First-principles data

According to vdW-DF-C09, the Si_{Sb} defect in Ti2FePtSb2 [Fdd2, No. 43] (substituted fraction x = 1/8) (remark: doubtful: it includes the strain energy of another functional's geometry) has a substitutional energy of 0.00 eV.
At the HSE06 level, CoTiRhSe4 [Cm, No. 8] shows a highest spin magnetic moment among all atomic sites of 1.892 Bohr magnetons.
According to r2SCAN+rVV10, the O_{C} defect in Ti3TaC [C2/m, No. 12] (substituted fraction x = 1/6) has a substitutional energy of -4.01 eV.
According to LDA, the Co_{Ru} defect in ScRuAl5 [P4/mmm, No. 123] (substituted fraction x = 1/4) has a DOS near EF (about ±0.4 eV) of 0.363 states/eV per atom.
According to BEEF-vdW, a neutral Co vacancy in RhCo2Al4 [R-3m] (28-atom cell, from the pure elements) (remark: doubtful: it includes the strain energy of another functional's geometry) has a formation energy E_f of 0.95 eV.
At the PBEsol level, NbAl4 [Cm] shows a DOS near EF (about ±0.4 eV) of 0.444 states/eV per atom.
According to HSE06, BaMgS2O8 [R-3, No. 148] has a calculated band gap of 8.17 eV.
At the HSE06 level, Mn2Hg5 [P4/mbm, No. 127] shows a net spin moment of 1.26 μB per atom.
At the optB88-vdW level, La3Pt4Ga4 [Immm, No. 71] (remark: doubtful: it includes the strain energy of another functional's geometry) shows a formation energy per atom of -0.94 eV per atom.
According to PBEsol, CaAuCuGe2 [I-4m2, No. 119] has a formation energy per atom of -0.44 eV per atom.
At the TM level, Ti8N4O [P-4m2, No. 115] shows a DOS near EF (about ±0.4 eV) of 0.601 states/eV per atom.
According to PBEsol, In2MnZr2Se6 [C2/m, No. 12] has a calculated band gap of 0.00 eV.
According to PBEsol, CrRh(100) surface [Cmmm, No. 65] (thickness t = 5.7 Å) has a work function Φ of 4.78 eV.
At the WC level, a neutral Ag vacancy in Ba3MgAg2 [P4/mmm] (24-atom cell) shows a DOS near EF (about ±0.4 eV) of 0.888 states/eV per atom.
At the HSE06 level, the C_{i}^0 defect in HfTa5C6 [C2/m, No. 12] (cell size N_atoms = 36) shows a DOS near EF (about ±0.4 eV) of 0.220 states/eV per atom.
According to r2SCAN, Zr7SnNb2C4N6 [P1, No. 1] (near pair) has a DOS near EF (about ±0.4 eV) of 0.253 states/eV per atom.
According to MEAM (force field), Ag2Cu3 [P4/mmm, No. 123] (remark: without LO-TO splitting) has a highest Γ-point phonon frequency of 226 1/cm.
According to HSE06, a film, in (100) orientation, of Y2Pd2In (thickness: approx. 8 Å) has a calculated band gap of 0.00 eV.
At the r2SCAN level, BaMnP2Se8(10-10) surface [P-3, No. 147] (thickness t = 15.8 Å) shows a mean nearest-neighbour distance of 2.333 Å, a vertical distance between the film's topmost and bottommost nuclei of 15.80 Å and a minimum interatomic distance of 2.134 Å.
At the PBEsol level, Zn3CdSe8 [R-3, No. 148] shows a bulk modulus B of 66 GPa.
According to PBEsol, Np4As3P [Im-3m, No. 229] has an average volume per atom of 19.9 Å3/atom.
According to PBEsol, Na2TlNbO4 [I-42m, No. 121] has a calculated widest band gap in the vicinity of the Fermi level of 3.385 eV and a calculated HOMO-LUMO gap of 3.385 eV.
According to PET-OMat-S+D3(BJ) (machine-learned potential), the V_{In}^0 defect (next to 3 As and 1 S) in In5As3S3 [Pm, No. 6] (33-atom cell, chemical potentials of the pure elements) has a formation energy E_f of 2.99 eV.
At the DD-r2SCANH level, Sb substituting for Cu in Cu2ZnSiSe4 [Pmn21] (1 in 8) shows a calculated widest band gap in the vicinity of the Fermi level of 1.191 eV and a calculated HOMO-LUMO gap of 1.191 eV. When undoped Cu2ZnSiSe4 (wurtz-stannite, Pmn21) is measured, the band gap is 2.2 eV (300 K, indirect).